DFT results

We ran LAK ΔSCF on r2SCAN geometries on an O atom (neighbours Ga at 1.89 Å (which has 4 O), Zn at 2.05 Å (3 O), In at 2.18 Å (6 O), Zn at 2.23 Å (4 O); 3.64 Å from the defect) at an O vacancy holding one H (charge +1; as H on metal; the missing O was bonded to 2 Ga and 1 Zn; nearest metals Ga at 1.8 Å, Zn at 2.0 Å, Ga at 2.8 Å, Zn at 3.2 Å and In at 3.3 Å) in amorphous InGaZnO$_{4}$ (remark: not checked against measurements; a learned potential made the glass; without the cell's charged background, about 0.2 eV higher per unit of positive charge) and found that its O 1s binding energy relative to the average for oxygen in the defect-free film is 0.35 eV.